{"compound": "TiO2 (112) (I4_1/amd)/CaO (100) interface", "method": "r²SCAN+rVV10 with HSE06 band edges", "ΔEv (TiO2 relative to CaO) [eV]": -2.63, "ΔEc (TiO2 relative to CaO) [eV]": -4.35}
{"compound": "TeO2 (100)/Mg3Sb2 (0001) interface", "method": "r²SCAN+rVV10 with HSE06 band edges", "ΔEv (TeO2 relative to Mg3Sb2) [eV]": -3.32, "ΔEc (TeO2 relative to Mg3Sb2) [eV]": 0.290}
{"compound": "MgB7 (011)/CuInSe2 (101) interface", "method": "r²SCAN+rVV10 with HSE06 band edges", "ΔEv (MgB7 relative to CuInSe2) [eV]": 0.251, "ΔEc (MgB7 relative to CuInSe2) [eV]": 1.66}
{"compound": "Pnma Sr2Si(001) on Fm-3m PbS(100)", "method": "r²SCAN+rVV10 with HSE06 band edges", "ΔEv (Sr2Si relative to PbS) [eV]": 0.748, "ΔEc (Sr2Si relative to PbS) [eV]": 1.10}
{"compound": "ErNiSb (110)/SrTiO3 (110) interface", "method": "r²SCAN+rVV10 with HSE06 band edges", "remark": "4f levels left out", "ΔEv (ErNiSb relative to SrTiO3) [eV]": 3.16, "ΔEc (ErNiSb relative to SrTiO3) [eV]": 0.224}
{"compound": "HfSe3 (001)/Ta3N5 (001) interface", "method": "r²SCAN+rVV10 with HSE06 band edges", "ΔEv (HfSe3 relative to Ta3N5) [eV]": -0.845, "ΔEc (HfSe3 relative to Ta3N5) [eV]": -2.25}
{"compound": "Sr3Ti2O7 (001)/TiO2 (112) (I4_1/amd) interface", "method": "r²SCAN+rVV10 with HSE06 band edges", "ΔEv (Sr3Ti2O7 relative to TiO2) [eV]": 2.87, "ΔEc (Sr3Ti2O7 relative to TiO2) [eV]": 2.73}
{"compound": "LaN (100)/GaP (100) interface, coincidence cell 2", "method": "r²SCAN+rVV10 with HSE06 band edges", "ΔEv (LaN relative to GaP) [eV]": -0.758, "ΔEc (LaN relative to GaP) [eV]": -2.33}